Simulation summary

normal Ga-O bond near the interface of a-HfO$_2$ on a-InGa$_3$Zn$_2$O$_8$, 1.6 Å into the amorphous InGa3Zn2O8 from interface 2, total charge 0, reaction: Ga-O + H2O → Ga-OH + H-O / RPBE (remark: one path at one site in one model; not checked against measurements) / E$_{IS}$ relative to neutral site + H$_2$O(g): 0.55 eV / relative energy of the transition state (zero: separated neutral site and H$_2$O gas molecule): 3.11 eV / FS energy referenced to the separated reactants, neutral site and gas-phase H$_2$O: 0.64 eV
reaction ReO$_2$(g) + e⁻ → ReO⁻(g) + O(g) / r2SCAN-D4//ωB97X-D3(BJ) (remark: not checked against measurements) / thermodynamic threshold (T = 0 K): 5.67 eV
4H-SiC:B (P63mc, [B] = 3.0×10²¹ cm⁻³, 6.25% of Si sites), periodic array of neutral dopants, site beside 4 C (hexagonal), at the undoped r2SCAN lattice, site symmetry 3m, no spin-orbit coupling / r2SCAN meta-GGA (remark: the same calculation in HSE06 missed its lab check; another form is close in energy, and other methods may prefer it) / calculated band gap change of the undoped host at the same hole concentration in a jellium background: 0.074 eV / optical effective mass m*$_{opt}$ of the dopant-free host with as many holes and a uniform neutralizing background: 1.14 m₀ / unscreened plasmon energy of the undoped host at matched hole density in a homogeneous neutralizing background: 1.91 eV
Mn substituting for Ru at the Σ3 (112)[1-10] symmetric tilt grain boundary in CsCl-type RuAl, one solute atom per 0.87 nm² / RPBE (remark: not checked against measurements) / solute segregation energy to the energetically preferred site from a substitutional site in bulk RuAl (negative if bound): -0.27 eV
dissociative electron capture by gaseous IrH(PF$_3$) to form the IrH⁻ anion and neutral PF$_3$ / B2GP-PLYP-D3(BJ)//ωB97X-D3(BJ) (remark: not checked against measurements; includes a large, rough spin-orbit shift; spin-contaminated) / thermodynamic threshold (T = 0 K): 1.37 eV
aqueous [Ru(C$_2$H$_3$N$_3$)(OH)(H$_2$O)$_4$]²⁺ ion, octahedral, doublet, ligand bound by 1 ring N, protonated at ring N; ligand, in any protonation state: 1,2,4-triazole / ωB97M-V/SMD//B3LYP-D4 with no outer waters / highest occupied molecular orbital (HOMO) energy: -9.439 eV / LUMO energy level (E$_{LUMO}$, potentially a diffuse state): -0.782 eV / continuum solvation energy: -855.5 kJ mol⁻¹ / total dipole moment (COM origin): 4.84 D
wet-chemical oxidation of the Ge-H bond in GeF$_3$-H with aqueous PAA (peracetic acid), 3 further explicit waters, etchant at 1 mol/L, multistep oxidation / ωB97M-V/C-PCM//B3LYP-D4 (remark: this method missed its lab check; probably too high, as this functional overestimates saddles with a long O-O bond) / Gibbs energy of the third transition state relative to the separated reactants (Ge-O forms, H-O forms, Ge-H breaks, O-O breaks and 2 H transfers, 25 °C): 110.4 kJ/mol
OH-terminated anatase TiO$_2$(001) (4.7 terminal OH nm⁻²), O atom (in C4H13N2OTi; bonded to H and Ti; accepting an H bond from O) of the adsorbed product of the step O-Ti(NMe2)3* + H2O → O-Ti(NMe2)2(OH)* + HNMe2 (earlier: Ti(NMe2)4 binds at O-H and loses NMe2 as HNMe2), coverage 0.78 per nm² / PBEsol ΔSCF on r2SCAN+rVV10 geometries (remark: its lab check passed, but had no case like this; the real surface's full reconstruction is left out; the product may have lower forms) / binding energy E$_b$ of the oxygen 1s level with respect to the vacuum level of the surface without adsorbates (calibrated to one measured line): 536.92 eV / XPS chemical shift of O 1s from the substrate component: 1.24 eV
polar o-phase (Pca21) ZrO$_2$ (001) film with 4 layers of metal ions and vacuum on both sides, polar axis c, with 2 H2O taken up on each face and 1 × (H⁺ taken off on the positive face and H⁺ added on the negative face) per 27 Å² cell / one-shot HSE06 on r2SCAN+rVV10 orbitals and geometries (remark: this method missed its lab check; sensitive to the arrangement of H; the k-mesh can miss a band edge) / depth of the bulk valence band maximum below the vacuum level of the positive polar face: 6.84 eV / ionization energy (IE) from the bulk VBM at the face with negative polarization charge: 6.45 eV
AlH2(hfac) adsorbed on Al-terminated θ-CuAl2(001), hfac: hexafluoroacetylacetonate / optB88-vdW//rev-vdW-DF2 (remark: the same calculation in rev-vdW-DF2 missed its lab check on binding energies) / adsorption free energy in the harmonic approximation at 200 °C and 10 Pa: -1.46 eV / adsorption free energy in the harmonic approximation at 300 °C and 10 Pa: -1.14 eV / adsorption free energy in the harmonic approximation at 400 °C and 10 Pa: -0.83 eV
third intermediate in the aqueous cleavage of the Sn-O bond of Sn(CH3)(OH)2-OSn(OH)2CH3 (a cluster model of a tin-oxo resist) by oxalic acid, 3 further explicit waters, etchant at 1 mol/L, a path on which the metal first binds the new group; at this point: with the bond whole and a new group other than water on the metal / ωB97M-V/SMD//B3LYP-D4 / Sn–O(leaving group) Wiberg bond index: 0.39 / IAO partial charge of the central Sn: 1.85 e / IAO charge on the leaving O: -0.86 e
gas-phase fragmentation of the IrHF⁻ anion to IrH⁻ and atomic fluorine / ωB97M-V//ωB97X-D3(BJ) (remark: not checked against measurements; unsure, as CCSD(T) disagrees) / ΔE$_{diss}$(0 K): 5.42 eV
Al$_2$La in #227, La–vacancy pair on the Al sublattice / RPBE + transition-state theory with r2SCAN vibrations (remark: the same calculation in r2SCAN missed its lab check on diffusion in compounds) / log10 D$_d$ (D$_d$ in cm²/s, diffusivity of the defect itself, T = 300 °C): -15.4
the reaction CH3C* → CH3* + C* on Si/Ti-terminated C54-TiSi2(131) (axes a < b < c) / RPBE//rev-vdW-DF2 (remark: not checked against measurements; the surface itself rearranges) / surface reaction energy ΔE, each adsorbate in its own cell: 0.65 eV
clean Ru(0001) surface, reaction Ru(tmm)(CO)3 → Ru(tmm)(CO)2* + CO* (Ru(tmm)(CO)3 = tricarbonyl(trimethylenemethane)ruthenium) at a full inhibitor layer of pivalic acid (bound by tBuCOOH → C5H9O2* + ½ H2; 3.8 per nm²), less one molecule per cell,, 1.57 nm² cell / r2SCAN+rVV10 (remark: not checked against measurements; the inhibitors move aside, over an unknown barrier; the top may be a constrained point on the way into the layer) / ΔE$_{TS}$ (vs. separated reactants): 0.00 eV / inhibitor-induced shift in transition-state energy (inhibited minus uninhibited surface, each at its best site): 3.93 eV
gaseous tetrakis(diethylamido)zirconium (Zr(NEt2)4), C atom (bonded to 2 H, N and C; one of 8 alike), isolated molecule / r2SCAN+rVV10 / d(C–H): 1.10 Å / d(C–N): 1.45 Å / bonded C–C distance: 1.52 Å
amidine formation on Ni(111) via Me-amd(ad) + CH$_3$CH$_2$OH(ad) → HMe-amd(ad) + CH$_3$CH$_2$O(ad), HMe-amd: N,N'-dimethylacetamidine, Me-amd: N,N'-dimethylacetamidinate / RPBE//rev-vdW-DF2 (remark: not checked against measurements) / surface reaction energy ΔE, each adsorbate in its own cell: 0.11 eV
alpha-quartz SiO$_2$, pair made of Al incorporated on the Si sublattice and the Cu interstitial, charge -1, spin 1/2, about C2 symmetry, nucleus: O with 2 Si at 1.59 to 1.65 Å, 3.54 Å from the atom with the most spin, mean of 2 alike / r2SCAN on HSE06 geometries (remark: this charge is never the stable one; in a test radical the isotropic part was over 25% off the all-electron value) / ¹⁷O hyperfine coupling (A$_{xx}$ + A$_{yy}$ + A$_{zz}$)/3: -11.2 MHz / b(¹⁷O) in A∥ = a + 2b: -1.99 MHz
Σ13 (320)[001] symmetric tilt grain boundary in L12 Al3Sc / PBEsol + Landauer transport (remark: the same calculation in r2SCAN missed its lab check on pure metals' clean boundaries; a lower structure may exist) / RA product: 2.27 fΩ m² / electron reflection coefficient R (mean): 56.7 % / Landauer–Büttiker conductance per unit area: 0.2493 ×10¹⁵ S/m²
Si$_2$N$_2$O in #36, pair made of F incorporated on the O sublattice and the Si vacancy, charge -1, spin 1, about C1 symmetry, nucleus: N with 2 Si at 1.68 to 1.69 Å, with the most spin / r2SCAN on HSE06 geometries / ¹⁴N nuclear quadrupole coupling constant: 5.07 MHz / net unpaired spin inside the atomic Voronoi polyhedron: 0.765 electrons
ZrMoP in #189, r2SCAN structure / r2SCAN with spin–orbit coupling / G/A (ballistic) across (0001): 0.348 ×10¹⁵ S/m² / G/A (ballistic) across (10-10): 0.205 ×10¹⁵ S/m² / G/A (ballistic) across (11-20): 0.207 ×10¹⁵ S/m² / G/A (ballistic) across (10-11): 0.324 ×10¹⁵ S/m²
O segregant at the Ta-terminated Cu(111)/WC-type TaN(0001) coincidence interface, one solute atom per 0.66 nm², matched at 4:3 surface cells, rotated by 30°, TaN strained by -0.6% and -0.6% / GGA-PBEsol (remark: the same calculation in r2SCAN missed its lab check; an idealized interface, with no sites tried inside the TaN; the conductor would break within itself first) / Rice-Wang strengthening energy per solute atom (positive = strengthening, negative = embrittling), solute remaining on the TaN surface: -3.01 eV
phosphorus-for-sulfur substitution paired with a neighbouring sulfur vacancy within the same sulfur sublayer of free-standing 1L 2H-WS$_2$ / HSE06 hybrid DFT (remark: such values missed their lab check) / transition level ε(0/+) measured from the VBM: -0.25 eV / transition level ε(0/+) measured down from the CBM: 2.61 eV / ε(+1/0) vs. vacuum: -6.37 eV / transition level ε(−/0) measured from the VBM: 0.74 eV / transition level ε(−/0) measured down from the CBM: 1.63 eV / ε(0/-1) vs. vacuum: -5.38 eV
bare TiN(100) surface, reaction Ru(EtCp)(dmpd) → Ru(EtCp)* + dmpd* (Ru(EtCp)(dmpd) = (2,4-dimethylpentadienyl)(ethylcyclopentadienyl)ruthenium) at a full inhibitor layer of trimethoxy(propyl)silane (bound by Si(nPr)(OMe)3 → SiC5H13O2* + CH3O*; 1.7 per nm²), 1.78 nm² cell, gas at 10 Pa / transition-state theory on optB88-vdW//r2SCAN+rVV10 (remark: not checked against measurements; a structure isn't fully relaxed; from a constrained structure, not a true saddle; its electronic state is in doubt; with estimated vibrations) / lg(k/s⁻¹) for the reaction starting from the adsorbed state, 250 °C: -35.1
gas-phase dissociative electron attachment e⁻ + SiMe3(NHMe) → SiMe2(NHMe)⁻ + CH3 / ωB97M-V//ωB97X-D3(BJ) (remark: not checked against measurements) / thermodynamic threshold (T = 0 K): 3.13 eV
a-InGaZnO (In:Ga:Zn = 10:1:1), O atom (bonded to 4 In; 3.32 Å from the defect) at interstitial H (charge -1; as H on metal; nearest metals In at 1.7 Å, In at 2.2 Å, Zn at 2.3 Å, Zn at 3.4 Å and In at 3.5 Å) / LAK on r2SCAN geometries (remark: such values missed their lab check; a learned potential made the glass; usually not the lowest form at this charge; includes a lasting rearrangement of the glass) / ¹⁷O C_Q: -1.44 MHz
single carbon adatom on a bare MgO(100) surface / transition-state theory on r2SCAN+rVV10 (remark: this method missed its lab check on barriers; assumes that the spin changes freely along the path) / hop frequency per pathway in the easiest direction at 25 °C: 6.3e-14 s⁻¹ / hop frequency per pathway in the easiest direction at 100 °C: 8.9e-09 s⁻¹ / hop frequency per pathway in the easiest direction at 250 °C: 0.0066 s⁻¹ / hop frequency per pathway in the easiest direction at 400 °C: 12 s⁻¹
V_O with 2 added F near the a-Al$_2$O$_3$/a-InGaZn$_4$O$_7$ interface, 0.1 Å into the amorphous Al2O3 from interface 1 / HSE06 hybrid DFT (remark: one site in one model; a nearby site is lower; a lower state of another sort isn't counted; a lower structure may be missing; not checked against measurements) / energy released on binding 2 free F atoms, for E$_F$ = E$_{VBM}$ of amorphous InGaZn$_4$O$_7$: 5.29 eV / binding energy of 2 F relative to free atoms (positive = bound), with the Fermi level at midgap of amorphous InGaZn$_4$O$_7$: 7.76 eV / energy required to remove 2 F as free atoms, with E$_F$ at the CBM of amorphous InGaZn$_4$O$_7$: 10.24 eV
NH$_3$* + F* → NH$_2$* + HF* on Si-terminated tetragonal MoSi$_2$(112) / optB88-vdW//rev-vdW-DF2 (remark: the same calculation in rev-vdW-DF2 missed its lab check; the top lies below the separated reactants or products) / energy barrier measured from the isolated adsorbed reactants: 1.11 eV
bixbyite In$_2$O$_3$, Ni incorporated on the In sublattice, on the In site with 6 O neighbours at a mean 2.18 Å, net spin 0 μB at charge +1 and 1 μB at charge 0 / HSE06 + one-dimensional multiphonon theory (remark: a lower electronic state was found; from an extrapolated curve; other routes probably dominate; depends on where the coupling is taken; such values missed their lab check badly, and real capture can be far faster) / electron trapping cross-section at 300 K, direct multiphonon mechanism, trap charge +1 before capture: 2.4e-15 cm² / electron trapping cross-section at 150 K, direct multiphonon mechanism, trap charge +1 before capture: 3.3e-15 cm² / electron trapping cross-section at 450 K, direct multiphonon mechanism, trap charge +1 before capture: 2.1e-15 cm² / direct multiphonon electron capture coefficient at 300 K for the defect in charge state +1: 5.9e-08 cm³/s / activation energy of the electron capture cross-section near 300 K, charge state +1: -0.01 eV
otherwise H-passivated Si(001)-2×1 surface with rebonded SB steps, reaction BH3(g) → BH2* + H* (dissociative adsorption) at two neighbouring rebonded atoms at a step's foot (bare Si and bare Si), 4.73 nm² cell / r2SCAN+rVV10 (remark: not checked against measurements) / energy of the product relative to the separated reactants: -2.42 eV
ScCl$_3$ + CH$_3$ → ScCl$_2$ + CH$_3$Cl (abstraction, gas phase) / transition-state theory with Eckart tunneling on CCSD(T)//ωB97X-D3(BJ) (remark: not checked against measurements; in ωB97M-V at 300 °C it's limited by the products' separation, so only an upper bound; its basis overbinds saddles with such heavy atoms, so the barrier is probably too low) / log10 of the high-pressure-limit rate constant (cm³ molecule⁻¹ s⁻¹) at 100 °C: -33.4 / log10 of the high-pressure-limit rate constant (cm³ molecule⁻¹ s⁻¹) at 200 °C: -28.4 / log10 of the high-pressure-limit rate constant (cm³ molecule⁻¹ s⁻¹) at 300 °C: -25.2 / log10 of the high-pressure-limit rate constant (cm³ molecule⁻¹ s⁻¹) at 400 °C: -22.9